DFT results

N grain boundary diffusion along the Σ9 (221)[1$\bar{1}$0] symmetric tilt boundary in fcc Cu; GGA-PBEsol (remark: the same calculation in r2SCAN missed its lab check); migration barrier of the interstitial N (along [1-10]) 0.25 eV; migration barrier of the interstitial N (along [11-4]) 1.12 eV